Simulation summary

[r2SCAN+rVV10] antipolar orthorhombic (Pbca) HfO2 with Al on 12.5% of the cation sites and compensating vacancies on 3.12% of the O sites, with the dopants filling adjacent cation planes in turn, normal to the polar phase's a axis, stress-free, Hf28Al4O62 cell (remark: not checked against measurements): shortest axis of the pseudocubic unit cell = 4.975 Å, middle pseudocubic lattice parameter = 4.996 Å, longest pseudocubic lattice parameter = 5.175 Å
[CCSD(T)//ωB97X-D3(BJ)] gas-phase dissociative ionization e⁻ + BH2(NMe2) → BH2 + NMe2⁺ + 2 e⁻ (remark: not checked against measurements; a ground state's spin is unsure; the ion is taken intact, though it has a lower isomer): 0 K thermochemical threshold energy = 14.62 eV
[r2SCAN+rVV10] 2H-WSe2 in P63/mmc, Cr on W's site (remark: this charge state isn't settled): Bader charge of the Cr atom in charge state 0 = 1.03 e
[harmonic transition-state theory on r2SCAN+rVV10//rev-vdW-DF2] the reaction Ru(C2H5)Cp(CO)* → Ru(C2H5)(CO)* + (Cp)* on Ru(10-11) (remark: the same calculation in rev-vdW-DF2 missed its lab check on barriers; a bond is so stretched that an adsorbate may be little more than its pieces; the barrier may be far too high, as the path may not begin at the reactant's lowest pose; the path may not begin at the reactant's pose): 200 °C forward rate constant, log10(k/s⁻¹) = 2.5, 300 °C forward rate constant, log10(k/s⁻¹) = 4.2, 400 °C forward rate constant, log10(k/s⁻¹) = 5.4
[r2SCAN+rVV10] Y atom adsorbed on free-standing graphene containing a divacancy with 4 O-for-C substitutions around its edge (remark: not checked against measurements; a trap on the path costs more to leave; leaving the opening costs more): penetration barrier through the sheet from the landing site = 1.06 eV
[ωB97X-D3(BJ)] product complex of the gas-phase reaction Ti(N(CH3)2)4 + C6H5OH → Ti(OC6H5)(N(CH3)2)3 + HN(CH3)2, singlet; second reactant: a molecular model of a phenolic hydroxyl; surface modeled: an oxidised carbon mask, or a resist: entropy difference ΔS vs. free reactants (298 K, 1 bar) = -201.0 J/(mol K), net Hirshfeld charge on the first reactant moiety = 0.15 e
[r2SCAN] amorphous mixed oxide of indium, gallium and zinc in the atomic proportions 2:1:1, O atom (bonded to 3 In and 1 Zn; 2.81 Å from the defect) at interstitial H (charge +1; as a hydroxyl; nearest metals Zn at 2.5 Å, In at 2.7 Å, In at 2.8 Å, In at 3.2 Å and In at 3.2 Å) (remark: not checked against measurements; a learned potential made the glass; without the cell's charged background, about 0.2 eV higher per unit of positive charge; with the core hole its sign may differ): initial-state chemical shift of the O 1s binding energy from its mean in the defect-free film = 0.28 eV, initial-state O 1s core-level binding energy shift relative to the same atom in the defect-free structure = 0.00 eV
[HISS] O vacancy near the SiO₂/4H-SiC interface on the polar basal-plane faces, 0.7 Å into the amorphous SiO2 from interface 2, the C face, (000-1), of 4H-SiC against SiO2, at a site bonded to 1 C + 1 Si (remark: one site in one model; one charge is only metastable; the defect moves or rebonds away from this site; the same calculation in HSE06 missed its lab check): trap energy E_T − E_V for the 0/-2 transition, with E_V of 4H-SiC = 4.00 eV
[PBE0-D3(BJ)] the gas-phase reaction InMe2(NEt2) → InMe2 + NEt2: In-N bond length to the leaving ligand in the reactant = 2.036 Å, total Wiberg-Mayer bond index to the leaving ligand = 0.93, relaxed force constant of the breaking bond = 271 N/m, net Bader charge on the leaving group in the reactant = -0.56 e, electronic bond dissociation energy without fragment relaxation = 279 kJ mol⁻¹
[CCSD(T)//ωB97X-D3(BJ)] the gas-phase ligand exchange GaF3 + AlH3 → GaHF2 + AlH2F (remark: not checked against measurements; its basis overbinds saddles with such heavy atoms, so the barrier is probably too low): 298 K enthalpy of the transition structure for elementary step 2 of 2 on the singlet PES relative to infinitely separated reactants = -185.7 kJ mol⁻¹
[r2SCAN] Ti-for-Al substitution at the Σ5 (310)[001] symmetric tilt grain boundary in RuAl of CsCl type, substituting for Al 2.5 Å from the boundary plane, one solute atom per 0.84 nm² (remark: not checked against measurements): impurity segregation energy with respect to a substitutional lattice site in bulk RuAl (negative if bound) = 0.52 eV
[PBEsol + Boltzmann transport with a constant mean free path] Y₃Tl₅ in Cmcm, r2SCAN structure, axes b < a < c (remark: the same calculation in r2SCAN missed its lab check; a component's sign depends on the scattering that is assumed): ordinary Hall coefficient R_0 at 295 K in a weak field parallel to a (negative for electron-like carriers) = 2.52 ×10⁻¹⁰ m³/C, ordinary low-field Hall coefficient R_H for B ∥ b at 295 K (negative for electrons) = -5.47 ×10⁻¹⁰ m³/C, ordinary Hall resistivity per unit field ρ_H/B at 295 K for weak B along c (negative for electron-like conduction) = -3.06 ×10⁻¹⁰ m³/C, direction-averaged initial slope dρ_H/dB of the ordinary Hall resistivity at 295 K (negative if electron-like) = -2.00 ×10⁻¹⁰ m³/C
[B3LYP-D4/C-PCM with no outer waters] aqueous [Ce(HO2)(OH)(H2O)5]⁺, distorted dodecahedral, doublet, ligand bound by 1 O and 1 OH, protonated at coordinated O; ligand, in any protonation state: peroxide: highest ν_harm = 3857 1/cm
[HSE06+rVV10 on r2SCAN+rVV10 geometries] Cu single atom + V_Se(top) + V_Se(bottom), same column, in free-standing 1H-WSe₂ monolayer (remark: not checked against measurements): penetration barrier through the sheet from the landing site = 2.86 eV
[harmonic transition-state theory on r2SCAN+rVV10//rev-vdW-DF2] the reaction SiF3CH3* → CH3* + SiF3* on Mo(110) (remark: the same calculation in rev-vdW-DF2 missed its lab check on barriers; the saddle is mainly another motion than the bond's breaking): 200 °C forward rate constant, log10(k/s⁻¹) = 7.7, 300 °C forward rate constant, log10(k/s⁻¹) = 8.2, 400 °C forward rate constant, log10(k/s⁻¹) = 8.6, log₁₀(k_−1/s⁻¹), reverse step, per site with θ = 1 for each reacting adsorbate, T = 300 °C = -1.3, log10 of the reaction probability per incident gas molecule at 300 °C = -3.5
[RPBE//r2SCAN+rVV10] α-cristobalite SiO₂(101) with 4.9 Q3 silanols (single Si-OH) per nm², reaction O-Mo(NtBu)2(NMe2)* + NH3 → O-Mo(NtBu)2(NH2)* + HNMe2 (co-reactant's ligand exchange; following O-H* + Mo(NtBu)2(NMe2)2 → O-Mo(NtBu)2(NMe2)* + HNMe2; the grafted Mo is bonded to one O of the surface), 1.63 nm² cell (remark: r2SCAN+rVV10 missed its lab check on barriers; a higher saddle may lie on the way; a lower path may exist): activation energy with respect to the adsorbed reactant = 1.63 eV, transition-state energy relative to the separated reactants = 1.32 eV, reverse barrier from the adsorbed products = 0.64 eV
[rev-vdW-DF2] pristine Cu(111), ordered monolayer of the phosphonic acid C6H6F9O3P (R-PO(OH)2 → RPO3H* + ½ H2, R = 1H,1H,2H,2H-perfluorohexyl), 2.6 molecules per nm², 1 per cell: no. of gauche bonds in tails = 0 per cell, mean molecule–substrate bond count = 3 per molecule, average O–Cu bond length (molecule–surface) = 2.14 Å
[r2SCAN-D4//ωB97X-D3(BJ)] gas-phase oxidative addition Ir(hfac)(CO) + SiH4 → IrH(SiH3)(hfac)(CO), hfac: hexafluoroacetylacetonate (remark: the same calculation in ωB97M-V missed its lab check on transition metals' reaction enthalpies): Δ_rH(298 K) = -259.5 kJ mol⁻¹
[r2SCAN-D4//ωB97X-D3(BJ)] dipolar dissociation (DD) channel e⁻ + GaF₂I → F⁻ + [GaFI]⁺ + e⁻ (gas phase) (remark: not checked against measurements): 0 K thermochemical threshold energy = 9.97 eV
[rev-vdW-DF2] Al(N(CH3)2)Cp adsorbed on Al/Ni-terminated NiAl(110): shortest Al-Ni distance (adsorbate Al, surface Ni) = 2.40 Å, shortest aluminum-aluminum bond from adsorbate to surface = 2.74 Å, shortest N-Al distance (adsorbate N, surface Al) = 2.07 Å, intramolecular Al–N bond length of the adsorbed species = 1.95 Å, intramolecular C–N bond length of the adsorbed species = 1.48 Å, longest Al–C bond in the adsorbed species = 2.23 Å
[r2SCAN+rVV10 on rescaled rev-vdW-DF2 geometries] Cu_Si defect 0.6 Å beneath the Co/Si-terminated (100) surface of CoSi (remark: the same calculation in rev-vdW-DF2 missed its lab check on pure metals; the slab may have a lower magnetic state; the clean slab may be magnetic): formation energy of substitutional Cu on the Si site (referenced to the elemental solids) = 1.75 eV
[r2SCAN on r2SCAN+rVV10 geometries] M-phase (P21/c) ZrO₂ (1̄11) film with 5 layers of metal ions and vacuum on both sides, with 4 × (O replaced by 2 F) on each face per 44 Å² cell (remark: not checked against measurements): surface formation energy (mean of both faces, relative to the crystal and free HF and H2O at 0 K) = -1.25 J/m², energy measured from bulk monoclinic (P21/c) and reservoirs of free HF and H₂O at 0 K = -345.7 meV per cation, E(products) − E(reactants) per O replaced by 2 F when the clean slab reacts with HF and liberates H₂O = -1.654 eV, abs. face-to-face vacuum-level offset = 0.00 eV
[r2SCAN] interstitial hydrogen at the coincidence interface joining Si-terminated CoSi₂(111) and N-terminated WC-type TaN(0001), one solute atom per 0.86 nm², matched at 7:12 surface cells, rotated by 10.9°, TaN strained by -2.2% and -2.2% (remark: this method missed its lab check; an idealized interface, with no sites tried inside the TaN; a lower structure may exist; the clean interface may be only metastable; the conductor would break within itself first; the fracture surfaces are metastable): Rice-Wang embrittlement energy per solute atom, signed negative for embrittlers and positive for cohesion enhancers, solute ending up on the CoSi₂ fracture surface = -0.54 eV, ΔW_sep/A, solute on the CoSi₂ fracture surface = -0.10 J/m²
[PBEsol ΔSCF on r2SCAN+rVV10 geometries] fluorinated wurtzite ZnO(10-10), with 11.9 F per nm², Cl atom (in Cl3Hf; bonded to Hf, and to 2 Zn of the surface) of reacted HfCl4 (split into Cl3Hf (on F, O and Zn) and Cl (on Zn)), coverage 0.75 per nm² (remark: not checked against measurements; the surface is metastable, as it has a lower form; other products may be lower): Cl 2p3/2 binding energy shift relative to Cl bonded to Hf in gas-phase HfCl₄ = -0.25 eV